Calculated properties

| Compound | Space group | Case | Method | Solution energy of C on the N site [eV] | Heat of solution of carbon on the nitrogen sublattice at the solubility limit [eV] | ΔV per C-for-N substitution [Å³] |
|---|---|---|---|---|---|---|
| Hf<sub>4</sub>Zr<sub>3</sub>N<sub>8</sub> | C2/m | dilute C dopant | DFT (r2SCAN) | 0.34 | 0.34 | 2.4 |